At the HSE06 level, the (10-10) face of Y2Ni3Cu (P6_3/mmc) (8.8 Å film) shows a calculated band gap of 0.0 eV.
At the HSE06 level, Cu3AgCd2Sn2Se8 (C2) shows a calculated band gap of 0.6 eV.
According to HSE06, Ge5S2Se2Te (Cm) has a calculated band gap of 0.4 eV.
According to HSE06, BeCdHg2Te4 (I-4) has a calculated band gap of 1.2 eV.